We ran PBEsol on Co_V in corundum vanadium trioxide (1-in-16 replacement) and found that its density of states within about 0.4 eV of the Fermi energy is 0.590 states/eV per atom, its spin polarization P close to the Fermi level is 19.29 %, its total spin moment per cell is 16.96 Bohr magnetons and its largest on-site spin moment is 1.632 Bohr magnetons.
When Ta7Mo (P2/m) is calculated with r2SCAN, the density of states within about 0.4 eV of the Fermi energy is 1.142 states/eV per atom.
When a neutral Ag-on-Sn antisite in Ag2CuSnSe4 (I-42m) (32-atom cell) is calculated with PBEsol, the density of states within about 0.4 eV of the Fermi energy is 0.535 states/eV per atom.
When Ta_Hf in HfNi6Sb (P4/mmm) (1-in-4 replacement) is calculated with vdW-DF3-opt1, the density of states within about 0.4 eV of the Fermi energy is 0.568 states/eV per atom.